Calculated properties

the lanthanum scandium oxide La2Sc2O (P4/mmm) was studied in DFT (r2SCAN), where its ΔH_f equals -1.28 eV/atom. the mercury cadmium selenide HgCd3Se4 (P-43m) was studied in DFT (r2SCAN), where its calculated Kane energy E_P of the lowest direct interband transition equals 9.59 eV. Within r2SCAN+rVV10, the (011) facet of Sc3BO6 (Pnma) is found to have a surface energy σ of 1.68 J/m^2. Within DFT (r2SCAN), Li3AuO3 (P42/mnm) is found to have a G of 35 GPa and a Young's modulus E of 93 GPa.